Calculated properties

| Crystal | Symmetry | Functional | Net moment [μB/atom] |
|---|---|---|---|
| tetragonal KCuMgS<sub>2</sub> | I-4m2, tetragonal | r²SCAN | 0.00 |
| triclinic BiBeCl<sub>5</sub> | P-1, triclinic | r²SCAN+rVV10 | 0.00 |
| KCuH2 | I4/mcm | r²SCAN | 0.00 |
| tetragonal Mn<sub>7</sub>O<sub>8</sub> | I-4, tetragonal | r²SCAN+U | 0.33 |
| tetragonal Co<sub>3</sub>Fe<sub>9</sub>O<sub>16</sub> | P-4m2, tetragonal | r²SCAN+U | 0.96 |
| monoclinic SrPbSiO<sub>3</sub>(SeO<sub>3</sub>) | Cm, monoclinic | r²SCAN | 0.00 |
| cubic CsMn<sub>2</sub>Cl<sub>6</sub> | Fd-3m, cubic | PBE | 1.00 |
| hexagonal K<sub>2</sub>Cr<sub>3</sub>Mo<sub>3</sub>Se<sub>6</sub> | P-6, hexagonal | r²SCAN | 0.00 |